DFT results

We ran r²SCAN+rVV10 on a C atom (bonded to O and Mo, and to Ti of the surface) of intact adsorbed Mo(CO)6 on bare (100) face of TiN (surface concentration Γ = 0.86 nm⁻²) and found that its C-O bond distance is 1.23 angstrom, its C-Mo bond distance is 2.24 angstrom, its adsorbate–surface C–Ti bond length is 2.12 angstrom and its vertical offset Δz from the highest non-H atom of the pre-adsorption surface is 1.8 angstrom.